First-principles data

Within DFT (r2SCAN), MnPd5 (Amm2) (uniaxial strain ε = +0.75% along [100]) (remark: doubtful: the result may have an error that comes from the set-up or the analysis) is found to have a largest local magnetic moment (spin contribution) of 4.315 Bohr magnetons.
Within DFT (r2SCAN), wolframite-type MnMoO4 (-2.25% (001) biaxial strain) is found to have a largest local magnetic moment (spin contribution) of 4.335 Bohr magnetons, an E_strain of 7.941 meV/atom and a mean biaxial stress (tension positive) of -5.082 GPa.
Within r2SCAN+rVV10, NiGe2F6 (C2/m) is found to have a largest local magnetic moment (spin contribution) of 1.767 Bohr magnetons.
CrZn (P4/nmm) (moments alternating up-down-up-down) was studied in DFT (r2SCAN), where its largest local magnetic moment (spin contribution) equals 0.000 Bohr magnetons and its relative energy (ferromagnetic start = 0) equals 0.000 meV per Cr atom.